When Tb(Ca) in Al4CaS7 (Pmn21) (growth conditions most conducive to defect formation) is calculated with r2SCAN with HSE06 band edges, the midgap formation energy is 0.21 eV.
When Li(Sr) in scheelite-type F4SrZn is calculated with DFT-HSE06, the (+1/0) donor level above the valence band is 0.61 eV, the (+1/0) donor level below the conduction band is 7.00 eV, the (0/-1) acceptor level above the valence band is 0.89 eV and the (0/-1) acceptor level below the conduction band is 6.71 eV.
When the F(i)-C(O) complex in monoclinic hafnia (P21/c) is calculated with DFT-HSE06 (remark: the host may rearrange around C_O–F_i(-1); C_O–F_i can rearrange into a lower defect), the (0/-1) acceptor level above the valence band is 3.42 eV, the (0/-1) acceptor level below the conduction band is 2.26 eV, the (-1/-3) transition level above the valence band is 3.75 eV and the (-1/-3) transition level below the conduction band is 1.94 eV.
When a monoclinic dysprosia(100) slab (outermost layer DyO, subsurface O, from the bulk band edges) is calculated with DFT-r2SCAN (remark: 4f levels left out), the VBM depth below vacuum is 4.71 eV.
We ran r2SCAN with HSE06 band edges on Co(Mg) in Mg3N4SiSr (I41/a) (site (0.02, 0.41, 0.56), multiplicity 16, Wyckoff letter f) and found that its unpaired-spin count for q = +1 is 4, its unpaired-spin count for q = 0 is 3, its unpaired-spin count for q = -1 is 2 and its unpaired-spin count for q = -2 is 1.
We ran r2SCAN with HSE06 band edges on C(O) in yttrium molybdate (Y2Mo3O12) (P-421m) (site 4e, (x, y, z) = (0.37, 0.87, 0.69), μ limit with the lowest defect E_form) (remark: further charges may be stable) and found that its charge-state +3 formation energy (EF at the VB maximum) is -2.55 eV, its charge-state +2 formation energy (EF at the VB maximum) is -0.46 eV, its charge-state +1 formation energy (EF at the VB maximum) is 2.29 eV, its charge-state 0 formation energy (EF at the VB maximum) is 5.96 eV, its charge-state -1 formation energy (EF at the VB maximum) is 9.01 eV and its charge-state -2 formation energy (EF at the VB maximum) is 13.29 eV.
When V(Ti) in Lu2O11Ti4 (C2/c) (8f position, fractional coordinates 0.03, 0.48, 0.4, synthesis conditions most favouring the defect) is calculated with r2SCAN with HSE06 band edges, the midgap formation energy is 4.23 eV.
When Nd vacancy in NdGa3(BO3)4 (R32) is calculated with r2SCAN with HSE06 band edges (remark: further charges may be stable), the unpaired electron count excluding 4f shells at charge +1 is 2, the unpaired electron count excluding 4f shells at charge -2 is 1 and the unpaired electron count excluding 4f shells at charge -3 is 0.00.